DFT results

Compound & Symmetry & Method & Isochoric specific heat at 298 K [J/(g K)] \\
\hline
monoclinic TiC$_2$N$_6$H$_{12}$F$_6$ & C2/m & r2SCAN+rVV10 & 1.17 \\